At the transition-state theory on optB88-vdW//r²SCAN+rVV10 level, the reaction HfI4 → HfI3* + I* at a full inhibitor layer of acetylacetone (enol) (bound by Hacac → C5H7O2* + ½ H2; 2.5 per nm²), less one molecule per cell, on bare (0001) face of ruthenium (1.57 nm² surface unit cell, gas-phase pressure of 10 Pa) (remark: not checked against measurements; from a constrained structure, not a true saddle; the inhibitors move aside, over an unknown barrier; with estimated vibrations) shows a log10 of the reverse rate constant in s⁻¹ (250 °C) of 12.5 and a log10 of the reaction probability per collision (250 °C) of 0.0. According to r²SCAN+rVV10, Al adatom on a free-standing 1T-SnS2 monolayer with a nearest-neighbour S divacancy across the layer, one vacancy in the top and one in the bottom face (remark: not checked against measurements) has a barrier to pass through the sheet from its deepest site of 1.75 eV. At the r²SCAN level, an SnS-type monolayer of SnSe (at -1% biaxial strain, in a form with the polar displacement turned along the zigzag axis, on the polar form's lattice) (remark: not checked against measurements) shows an energy relative to the polar form of 116.41 meV per 4-atom cell. At the LDA level, monoclinic (P21/c) Hf0.5Zr0.5O2 with Al on 6.25% of the cation sites, Ce on 3.12% of the cation sites and compensating vacancies on 1.56% of the O sites (stress-free, one quasi-random Zr15Hf14Al2CeO63 cell) (remark: not checked against measurements) shows a mean optical permittivity of 5.14. According to r²SCAN, a Zn atom (bonded to 4 O; 2.42 Å from the defect) at an O vacancy holding one H (charge -1; as H on metal; the missing O was bonded to 1 Ga and 3 Zn; nearest metals Ga at 1.5 Å, Zn at 1.7 Å, Zn at 1.8 Å, Zn at 2.0 Å and Ga at 3.3 Å) in gallium zinc oxide (amorphous, 1 Ga per 1 Zn) (remark: such values missed their lab check; a learned potential made the glass; metals trap two of the electrons, and in HSE06 such forms are almost never as stable as charge +1) has a quadrupole coupling C_Q of ⁶⁷Zn of 20.2 MHz and a field-gradient asymmetry η of 0.71. At the r²SCAN + Boltzmann transport with a constant mean free path level, Li2PtH2 (Immm, No. 71) (r²SCAN geometry, a < b < c setting) (remark: this method missed its lab check; the mean Hall coefficient's sign depends on the scattering that is assumed; so anisotropic that a polycrystal's value can lie far from the mean; numerically unsure, as it hardly conducts in one direction) shows an ordinary weak-field Hall coefficient at 295 K (negative if electron-like) (field along a) of -8.06 ×10⁻¹⁰ m³/C, an ordinary weak-field Hall coefficient at 295 K (negative if electron-like) (field along b) of 2.97 ×10⁻¹⁰ m³/C, an ordinary weak-field Hall coefficient at 295 K (negative if electron-like) (field along c) of 0.037 ×10⁻¹⁰ m³/C and an ordinary weak-field Hall coefficient at 295 K (negative if electron-like) (averaged over directions) of -1.69 ×10⁻¹⁰ m³/C. At the TASK on r²SCAN geometries level, ZnO (P63mc) with F on 6.25% of the O sites (2.6×10²¹ cm⁻³) (periodic array of neutral dopants, at the undoped r2SCAN lattice, no spin-orbit coupling) (remark: not checked against measurements) shows a shift of the valence band edge on doping (aligned at the host's cores) of -0.010 eV, a spectral weight kept by the valence band edge of 83 %, a share of the valence band edge on F of 0.1 %, a shift of the conduction band edge on doping (aligned at the host's cores) of -0.268 eV, a spectral weight kept by the conduction band edge of 98 % and a share of the conduction band edge on F of 1.6 %. At the r²SCAN+rVV10 level, a free-standing (101) slab of polar orthorhombic (Pca21) ZrO2 with 8 cation layers (polar axis [001], substitutions of 2 Cl for one O, 1 per side per 37 Å², surfaces named by the polarization before relaxation) (remark: not checked against measurements) shows an energy of the crystal that it was cut from relative to the bulk monoclinic (P21/c) phase of 34.8 meV per cation. At the r²SCAN-D4/SMD//B3LYP-D4 level, the breaking of the Ga-As bond in a cluster model of GaAs, Ga(OH)2(H2O)-AsH2, on reaction with OH⁻ in the aqueous phase (6 additional explicit water molecules, 1 M etchant, hydrolysis) (remark: this method missed its lab check; no saddle was found, so a constrained structure stands in for it; includes the metal's uptake of water; the metal may hold too few waters) shows a Gibbs energy of the first transition state relative to the separated reactants (Ga-As breaks, 25 °C) of 13.2 kJ/mol. According to rev-vdW-DF2//r²SCAN+rVV10, the reaction Et* + H* → C2H6 (ligand's removal by adsorbed hydrogen; following C2H6 → Et* + H*) on Ir(111) surface, no adsorbates or surface termination groups (surface supercell of 1.02 nm²) (remark: not checked against measurements) has an activation barrier of 0.64 eV and a reverse barrier (from the adsorbed products) of 0.62 eV. According to transition-state theory on rev-vdW-DF2//r²SCAN+rVV10, the reaction H* + H* → H2(g) (recombinative desorption) at two neighbouring top atoms (B-H and Ga-H) on H-covered GaN(0001) surface (H coverage of 3/4 monolayer, surface supercell of 1.05 nm²) (remark: r2SCAN+rVV10 missed its lab check on barriers) has a log10 of the rate constant of crossing the barrier in s⁻¹ (700 °C) of 4.5, a log10 of the rate constant of crossing the barrier in s⁻¹ (900 °C) of 6.0 and a log10 of the rate constant of crossing the barrier in s⁻¹ (1100 °C) of 7.1. According to r²SCAN+rVV10, the reaction Al (adatom) + Si (top layer) → Al (top layer) + Si (adatom) (an adatom's exchange into the top layer) on clean Si(001)-2×1 at an in-plane strain of −1.5% (surface supercell of 2.29 nm²) has a zero-point correction to the activation barrier of -0.02 eV and a zero-point correction to the reaction energy of 0.00 eV. According to r²SCAN with semicore states, a Ga atom (bonded to 5 O at 1.88 to 2.05 Å) (the higher in coupling of 2 such) in Ga2O3 in the amorphous phase (pristine structure from quench run 3) (remark: such values missed their lab check; a learned potential made the glass) has a quadrupole coupling C_Q of ⁷¹Ga of 9.4 MHz. According to r²SCAN, an H atom (neighbours Zn at 1.62 Å (which has 3 O), Zn at 1.89 Å (4 O); nearest O at 2.65 and 2.88 Å) at an O vacancy holding one H (charge 0; as H on metal; the missing O was bonded to 2 Ga and 2 Zn; nearest metals Zn at 1.8 Å, Zn at 2.2 Å, Ga at 2.7 Å, Ga at 3.1 Å and Ga at 3.4 Å) in amorphous In-Ga-Zn oxide (In:Ga:Zn = 1:3:6) (remark: a learned potential made the glass; this form is never the stable one in HSE06) has a net s spin on the atom (in its PAW sphere) of 0.001 electrons. At the DD-RSH-CAM level, boron substituting for magnesium in rutile magnesium fluoride (remark: this method missed its lab check on levels) shows an emission width at 300 K (hole capture at charge 0) of 1.38 eV. According to r²SCAN, an In atom (with a share of the trapped electrons; neighbours O at 2.07, 2.21, 2.29 and 2.32 Å; nearest metal Zn at 2.80 Å; 1.55 Å from the defect) at an O vacancy (charge 0; the missing O was bonded to 2 In and 2 Zn; nearest metals In at 1.6 Å, In at 1.9 Å, Zn at 2.4 Å, Zn at 3.1 Å and Ga at 3.6 Å) in amorphous InGaZnO4 of low density (5.53 g/cm³) (remark: such values missed their lab check, which had only other elements; a learned potential made the glass) has a quadrupole coupling C_Q of ¹¹⁵In of -288 MHz and a field-gradient asymmetry η of 0.43. At the r²SCAN+rVV10 level, the reaction Zn-O + H2O → Zn-OH + H-O of one molecule with one Zn-O bond in amorphous Zn2SiO4 (at one 2.09 Å bond picked for a low product, with the attacked Zn bonded to 4 O, and the leaving O to 1 Si and 2 Zn at angles of 97° and 137° to the bond) (remark: not checked against measurements; a learned potential made the glass; the search is unsure in glasses with a metal) shows an energy of the molecule beside the bond before it reacts (relative to the free gas and the empty glass) of -1.11 eV. At the rev-vdW-DF2 level, adsorbed Co(CH2CCH2) on Co(0001) (remark: this method missed its lab check) shows a formation energy (against Co(s), CH4(g) and H2(g)) of 3.69 eV. At the collision-limit rate theory on PBE0-D3(BJ)//ωB97X-D3(BJ) level, the ligand redistribution HfCl4(g) + AlH3(g) → HfHCl3(g) + AlH2Cl(g) (remark: not checked against measurements; no saddle was found, and the real rate may be far lower) shows a log10 of an upper bound on the rate constant in cm³ molecule⁻¹ s⁻¹ (100 °C, high-pressure limit) of -13.2, a log10 of an upper bound on the rate constant in cm³ molecule⁻¹ s⁻¹ (200 °C, high-pressure limit) of -12.0, a log10 of an upper bound on the rate constant in cm³ molecule⁻¹ s⁻¹ (300 °C, high-pressure limit) of -11.2 and a log10 of an upper bound on the rate constant in cm³ molecule⁻¹ s⁻¹ (400 °C, high-pressure limit) of -10.7. According to B2GP-PLYP-D3(BJ)//ωB97X-D3(BJ), the reaction Zr(O)H(g) + e⁻ → ZrO⁺(g) + H⁻(g) + e⁻ (remark: not checked against measurements) has a thermochemical threshold energy at 0 K of 8.95 eV. At the ωB97X-D3(BJ) level, gaseous GaF3 (name: gallium trifluoride) shows a Ga-F distance (center to ligand) of 1.729 Å and a F-Ga-F angle of 120 degrees. According to RPBE//rev-vdW-DF2, the reaction Ir(Me-amd)(CO)2* → Ir(CH3NC(CH3)NCH2)(CO)2* + H* on Al/Ir-terminated IrAl(110) (Me-amd: N,N'-dimethylacetamidinate) (remark: this method puts whole depositions too far uphill) has a reaction energy (each species adsorbed separately) of -0.15 eV. At the RPBE//rev-vdW-DF2 level, the reaction SiI2* → SiI* + I* on Ni/Si-terminated NiSi(111) (remark: not checked against measurements; the surface itself rearranges; a bond is so stretched that an adsorbate may be little more than its pieces) shows a reaction energy (each species adsorbed separately) of -0.93 eV. According to HSE06, carbon substituting for boron in boron nitride (BN) (F-43m, No. 216) has a distance from the C atom to its nearest neighbour, N (charge -1) of 1.47 Å and a displacement of the C atom from the lattice site (charge -1) of 0.66 Å. According to r²SCAN+rVV10 on r²SCAN geometries, a-SiO2 of ordinary density, built by bond switching, containing one interstitial In atom (averaged over cells with only the lowest-energy site of each counted) (remark: not checked against measurements; the glass is a bond-switching model) has a transition level above valence band (+1/0) of 4.90 eV. At the PBE0-D3(BJ)//ωB97X-D3(BJ) level, the precursor complex in the gas-phase ligand metathesis of IrH(CO)4 with AlCl3 giving IrCl(CO)4 and AlHCl2 (in the singlet electronic state) (remark: not checked against measurements) shows an enthalpy at 298 K relative to the separated reactants of -67.3 kJ/mol. At the binary-encounter-Bethe (BEB) theory on Hartree-Fock orbitals with an ωB97M-V threshold level, gaseous MnOCl (name: chlorooxomanganese) (remark: not checked against measurements; its ionization threshold is unsure; Hartree-Fock's electronic state may differ from DFT's; spin-contaminated) shows a total electron-impact ionization cross section at 100 eV of 7.33 Å², a total electron-impact ionization cross section at 200 eV of 6.15 Å², a total electron-impact ionization cross section at 500 eV of 3.84 Å² and a total electron-impact ionization cross section at 1000 eV of 2.40 Å². According to RPBE//rev-vdW-DF2, dissociation of adsorbed AlHI2 into AlI2* and H* on Al-terminated Al3Ti(110) (remark: this method puts whole depositions too far uphill) has a reaction energy (each species adsorbed separately) of 0.06 eV. At the RPBE//r²SCAN+rVV10 level, the reaction O-H* + SiMe3(NMe2) → O-SiMe3* + HNMe2 (first ligand exchange) on hydroxylated wurtzite ZnO(10-10), with 3.0 terminal OH, 3.0 bridging OH and 3.0 H2O per nm² (surface supercell of 1.34 nm²) (remark: r2SCAN+rVV10 missed its lab check on barriers) shows an activation barrier (from the adsorbed state) of 0.88 eV, a transition-state energy (relative to the separated reactants) of 1.14 eV, a reverse barrier (from the adsorbed products) of 0.63 eV and an overall barrier (largest rise from any state to a later one, desorption included) of 1.27 eV. According to PBEsol on r²SCAN geometries, vacancy-mediated ruthenium diffusion in ditantalum nitride (Ta2N) (P-31m, No. 162) (replacing tantalum, with a tantalum-site vacancy as its partner) (remark: the same calculation in r2SCAN missed its lab check) has an activation energy of diffusion at a fixed vacancy concentration of 2.85 eV. According to CCSD(T)//ωB97X-D3(BJ), the reaction OCH3(g) + e⁻ → CH3(g) + O⁻(g) (parent molecule: methoxy radical) (remark: not checked against measurements) has a thermochemical threshold energy at 0 K of 2.37 eV. According to ωB97M-V//ωB97X-D3(BJ), O⁻ formation from gas-phase NbO(NH2)3⁻ by neutral loss of Nb(NH2)3 (remark: not checked against measurements) has a dissociation energy at 0 K of 6.47 eV.